DFT results

crystal	space group	system	theory	remark	result
TmAuW2O8	P2/c, monoclinic	-	hybrid DFT (HSE06)	4f levels left out	calculated VBM–CBM gap 3.0 eV
Cr3(PO4)2	P21/c	-	r²SCAN+U+rVV10	-	maximum local moment m_max 3.15 μ_B; saturation magnetization 0.00 T; E(lowest non-FM order) − E(FM) -22 meV per magnetic atom
Pb3TiO5	P2_1/m, monoclinic	neutral missing O atom (VO), O-rich regime	DFT (r2SCAN)	-	ΔE_f 3.7 eV
Zr3Te2	I4/mmm, tetragonal	-	r²SCAN+rVV10	-	bulk modulus K 53 GPa
Sr3CaO4	Pm-3m	interstitial Ni	the study of a defect (r²SCAN, against HSE06's band edges)	-	E_form (mid-gap Fermi level, growth conditions favoring the defect) 3.41 eV; Ni_i formation energy (E_F at midgap, elemental Ni reference) 3.41 eV
Sr3Cu3Zn	Cmcm	-	DFT (r2SCAN)	-	cell volume per atom 25 Å^3/atom
SrSi2O5	P-1, triclinic	-	hybrid DFT (HSE06)	-	calculated VBM–CBM gap 6.7 eV
Zr2Zn2In	Cmmm, orthorhombic	(021) face	DFT (r2SCAN)	-	surface energy γ 1.7 J/m2